| Crystal | Space group | Case | Method | Result |
|---|---|---|---|---|
| In3GaPAs2Sb | Pm | - | MACE-MPA-0 (machine-learned potential) | Voigt–Reuss–Hill shear modulus 22.69 GPa; E_VRH 59.52 GPa; maximum zone-centre vibrational frequency of the computational cell 313.2 cm^-1; mixing enthalpy with respect to Pmm2 In4PAs2Sb and Pmm2 Ga4PAs2Sb 7.812 meV per atom; Poisson's ratio (Hill) 0.311; empirically predicted hardness HV 3.427 GPa |
| Ga8S2Se3Te3 | Pm, monoclinic | neutral sulfur vacancy (site 1 of 2), 32-atom host supercell, chemical potentials taken from the elemental phases | PBE+D3(BJ) | formation energy E_f 3.15 eV |
| In2Ga4Se3S3 | Cm | sheet, 1 layer | HSE06@PBE | calculated energy band gap 2.70 eV |
| TiSiC2 | P63mc | (11-20) surface, 6.4 Å film | PBE | γ_surf 1.79 J/m^2 |